Li4InGa3Se8 (R3m) was studied in GGA-PBE, where its mixing enthalpy with respect to R3m LiInSe2 and R3m LiGaSe2 equals 0.709 meV atom⁻¹.